Simulation summary

r2SCAN+D3(BJ) predicts that the V_Zr⁰ defect in cubic CdZrF6 (Fm-3m) (supercell size: 32 atoms) has a cell spin magnetic moment of 4 Bohr magnetons and a max. atomic spin moment ms of 0.474 Bohr magnetons.

r2SCAN+rVV10 predicts that Pb substituting for Ga (next to 1 In and 3 Se) in InGaSe2 (P-6m2) (1 in 12) (remark: doubtful) has a cell spin magnetic moment of 0.339 Bohr magnetons and a max. atomic spin moment ms of 0.039 Bohr magnetons.

PBEsol predicts that a neutral Sr vacancy (site 2 of 2) in BaSr3S4 (P4/mmm) (32-atom cell) (remark: doubtful: the moment doesn't fit the electron count, so bands are partly filled on this k-mesh) has a cell spin magnetic moment of 1.484 Bohr magnetons and a max. atomic spin moment ms of 0.193 Bohr magnetons.

r2SCAN predicts that Se substituting for Cl (site 1 of 2) in CsK2InCl6 (R3) (1 in 18) has a cell spin magnetic moment of 1 Bohr magnetons and a max. atomic spin moment ms of 0.655 Bohr magnetons.

LDA predicts that a neutral H interstitial in Mo3VS6Se2 (P-6m2) (36-atom cell) (remark: doubtful: the moment doesn't fit the electron count, so bands are partly filled on this k-mesh) has a cell spin magnetic moment of 0.933 Bohr magnetons and a max. atomic spin moment ms of 0.313 Bohr magnetons.

r2SCAN predicts that the Bi_Ca defect in β-Ca3N2 (sublattice concentration 1/18) has a cell spin magnetic moment of 1 Bohr magnetons and a max. atomic spin moment ms of 0.133 Bohr magnetons.

PBEsol+U gives the P_Cr⁰ defect in monoclinic CrPO5 (Cc) (supercell size: 28 atoms) a cell spin magnetic moment of 3 Bohr magnetons and a max. atomic spin moment ms of 1.270 Bohr magnetons.

PBEsol gives K substituting for Sr in SrO2 (Cmcm) (1 in 12) (remark: doubtful: the moment doesn't fit the electron count, so bands are partly filled on this k-mesh) a cell spin magnetic moment of 0.776 Bohr magnetons and a max. atomic spin moment ms of 0.097 Bohr magnetons.

PBEsol gives the Sb_Te defect in trigonal Mg2Cd2S3Te (P3m1) (sublattice concentration 1/4) (remark: doubtful: the moment doesn't fit the electron count, so bands are partly filled on this k-mesh) a cell spin magnetic moment of 0.556 Bohr magnetons and a max. atomic spin moment ms of 0.145 Bohr magnetons.

TM gives the Bi_Se defect in tetragonal Al2Se2Te (I4_1md) (sublattice concentration 1/16) a cell spin magnetic moment of 1 Bohr magnetons and a max. atomic spin moment ms of 0.210 Bohr magnetons.

optB88-vdW gives Lu substituting for Ba in Ba3W2O9 (R-3c) (1 in 6) a cell spin magnetic moment of 0.997 Bohr magnetons and a max. atomic spin moment ms of 0.322 Bohr magnetons.

r2SCAN gives the Cl_Te defect in tetragonal Li8N2Te (I4_1md) (sublattice concentration 1/4) a cell spin magnetic moment of 1 Bohr magnetons and a max. atomic spin moment ms of 0.051 Bohr magnetons.

TASK gives C substituting for O (site 1 of 3) in B-V2O5 (C2/c) (10% C) a cell spin magnetic moment of 2 Bohr magnetons and a max. atomic spin moment ms of 0.756 Bohr magnetons.

PBEsol predicts that the Zn_In defect (next to 1 P and 3 S) in monoclinic In5P3S3 (Pm) (sublattice concentration 1/15) (remark: doubtful: the moment doesn't fit the electron count, so bands are partly filled on this k-mesh) has a cell spin magnetic moment of 0.667 Bohr magnetons and a max. atomic spin moment ms of 0.238 Bohr magnetons.

r2SCAN gives the Ga_Nb defect in B-Nb2O5 (C2/c) (sublattice concentration 1/8) a cell spin magnetic moment of 2 Bohr magnetons and a max. atomic spin moment ms of 0.787 Bohr magnetons.

r2SCAN gives the Bi_Te defect (site 1 of 3) in monoclinic Ca6SeTe5 (C2/m) (sublattice concentration 1/20) a cell spin magnetic moment of 1 Bohr magnetons and a max. atomic spin moment ms of 0.453 Bohr magnetons.

r2SCAN gives the Te_i⁰ defect in trigonal BaFeTeO6 (P312) (supercell size: 27 atoms) (remark: doubtful) a cell spin magnetic moment of 14 Bohr magnetons and a max. atomic spin moment ms of 3.946 Bohr magnetons.

EV93 predicts that Te substituting for Cl in FrCdCl3 (P63/mmc) (1 in 18) has a cell spin magnetic moment of 1.001 Bohr magnetons and a max. atomic spin moment ms of 0.478 Bohr magnetons.

SCAN+rVV10 gives the Pb_Tl defect in cubic Tl2ReCl6 (Fm-3m) (sublattice concentration 1/8) (remark: not the ground state) a cell spin magnetic moment of 11 Bohr magnetons and a max. atomic spin moment ms of 2.199 Bohr magnetons.

AK13 predicts that a neutral As vacancy (site 4 of 5) in In5Al3P3As5 (Pm) (32-atom cell) has a cell spin magnetic moment of 0.999 Bohr magnetons and a max. atomic spin moment ms of 0.130 Bohr magnetons.

HSEsol gives Mn substituting for Fe in FeIr7 (I4/mmm) (1 in 4) (remark: doubtful) a cell spin magnetic moment of 0.793 Bohr magnetons.

PBEsol predicts that Ag substituting for Zr in SrZrO3 (Pnma) (1 in 8) (remark: doubtful) has a cell spin magnetic moment of 0.111 Bohr magnetons and a max. atomic spin moment ms of 0.039 Bohr magnetons.

r2SCAN gives a neutral Sc-on-Cu antisite in Ba3Sc2Cu2O5S2 (I4/mmm) (28-atom cell) (remark: doubtful: the moment doesn't fit the electron count, so bands are partly filled on this k-mesh) a cell spin magnetic moment of 0.625 Bohr magnetons and a max. atomic spin moment ms of 0.329 Bohr magnetons.

r2SCAN+rVV10 predicts that the Cs_Ba defect (site 1 of 2) in orthorhombic Ba2WO5 (Pnma) (sublattice concentration 1/8) has a cell spin magnetic moment of 1 Bohr magnetons and a max. atomic spin moment ms of 0.253 Bohr magnetons.

r2SCAN predicts that the Mn_Zn defect (site 3 of 3) in 6H-ZnS (P6_3mc) (sublattice concentration 1/18) has a cell spin magnetic moment of 5 Bohr magnetons and a max. atomic spin moment ms of 4.321 Bohr magnetons.

OFR2 gives the Ti_In⁰ defect (site 1 of 2) in rhombohedral CaIn2TiO6 (R3) (supercell size: 40 atoms) a cell spin magnetic moment of 0.923 Bohr magnetons and a max. atomic spin moment ms of 0.189 Bohr magnetons.

BEEF-vdW gives the Au_Cd defect (site 1 of 3) in monoclinic Cd3Zn2S4Te (C2) (sublattice concentration 1/9) (remark: doubtful: the moment doesn't fit the electron count, so bands are partly filled on this k-mesh) a cell spin magnetic moment of 0.501 Bohr magnetons and a max. atomic spin moment ms of 0.088 Bohr magnetons.

AM05 predicts that Sb substituting for Cd (site 1 of 2) in Cd2Zn2S3Se (R3m) (1 in 8) has a cell spin magnetic moment of 0.914 Bohr magnetons and a max. atomic spin moment ms of 0.456 Bohr magnetons.

r2SCAN predicts that the Mo_Ti defect in ilmenite NiTiO3 (R-3) (12.5% Mo-doped) (remark: not the ground state; doubtful) has a cell spin magnetic moment of 14 Bohr magnetons and a max. atomic spin moment ms of 1.656 Bohr magnetons.

r2SCAN predicts that the Re_Ti defect in ilmenite-type ZnTiO3 (sublattice concentration 1/8) has a cell spin magnetic moment of 3 Bohr magnetons.

r2SCAN predicts that Ca substituting for K in KNbO3 (P4mm) (25% Ca) (remark: doubtful) has a cell spin magnetic moment of 0.256 Bohr magnetons and a max. atomic spin moment ms of 0.055 Bohr magnetons.

LDA gives Sb substituting for S (site 1 of 2) in a sheet of ZrS2Br2 (25% Sb) a cell spin magnetic moment of 1 Bohr magnetons and a max. atomic spin moment ms of 0.191 Bohr magnetons.